First-principles data

Calculations on ordered TiIn0.5Ga0.5 [P4/mmm] (in the unit cell of Ti2InAl) with GGA-PBEsol yield a phonon-limited in-plane resistivity ρ_ab at room temperature of 14.93 micro-ohm cm, a phonon contribution to the c-axis resistivity at room temperature of 69.54 micro-ohm cm, an electron-phonon coupling parameter of 0.313 and a conduction-electron mean free path at room temperature of 6.424 nm.